Calculated properties

DD-PBE0 gives Cl on O's site in amorphous Ga-Zn oxide (Ga:Zn = 2:1) (at an O site originally bonded to Ga at 1.84 Å, Ga at 1.88 Å, Zn at 1.96 Å) (remark: a learned potential made the glass; not checked against measurements; one site in one model) a reaction energy of filling the O vacancy (negative if favourable) (from ½Cl2, charge 0 when empty and +1 when filled, Fermi level at the conduction band minimum) of -1.00 eV and a reaction energy of filling the O vacancy (negative if favourable) (from ½Cl2, charge +2 when empty and +1 when filled, Fermi level at the conduction band minimum) of -3.28 eV. RPBE on rescaled rev-vdW-DF2 geometries gives Ge_Ni in FM Ni(100) (site depth 1.7 Å) (remark: the same calculation in rev-vdW-DF2 missed its lab check on pure metals) a substitution energy (Ge taken from solid Ge, Ni returned to ferromagnetic solid Ni) of -0.70 eV and a segregation energy (from the like site 5.2 Å deep, negative if this site is favored) of 0.09 eV. r2SCAN+rVV10//rev-vdW-DF2 predicts that the elementary step CH3CHO* + * → CH3CO* + H* on CoSi2(111) with Si termination (remark: not checked against measurements) has a reaction energy (each species adsorbed separately) of -0.36 eV. r2SCAN-D4//ωB97X-D3(BJ) gives the electron-attachment-induced fragmentation of vapor-phase Si(SiCl3)Cl into Si(SiCl3)⁻ and neutral Cl (remark: not checked against measurements) a thermochemical threshold energy at 0 K of 1.56 eV. r2SCAN meta-GGA predicts that interstitial Cl in amorphous In-Ga-Zn oxide (In:Ga:Zn = 1:3:2) (at a site where it rests at charge -1 as a chloride ion, with Cl bonded to Zn at 2.56 Å, In at 2.56 Å, Zn at 2.65 Å, Zn at 2.74 Å, Fermi level at the conduction band minimum, against ½Cl2) (remark: a learned potential made the glass; not checked against measurements; one site in one model) has a formation energy (charge -1) of -0.56 eV. LAK + a wind-force scattering model predicts that the exchange of a solute Ge atom with a neighboring Ru vacancy in hexagonal Ru [#194] (2.7 Å jump with fractional vector 1, 1, 0) (remark: the same calculation in r2SCAN missed its lab check; its sign is often wrong in transition metals) has an electron-wind coefficient K, the wind's effective charge times the resistivity (negative if pushed along the electron flow) (current along the jump) of 87 μΩ cm. HSE06//r2SCAN+rVV10 predicts that the reaction H2O(g) → O(surface) + H2(g) on O adsorbed on clean diamond C(100)-2×1 with unbuckled dimers, 1.0 atoms/nm² (1.01 nm² cell) (remark: r2SCAN+rVV10 missed its lab check on metals; r2SCAN+rVV10's magnetism here may be an artefact) has a mean reaction energy (from zero up to this coverage) of 0.33 eV. LAK on r2SCAN geometries predicts that an O atom (bonded to 2 In and 1 Zn at 1.90 to 2.15 Å) in a-InGaZnO (In:Ga:Zn = 1:1:2) (defect-free, quenched sample 3) (remark: such values missed their lab check; a learned potential made the glass) has a quadrupole coupling C_Q of ¹⁷O of 4.37 MHz.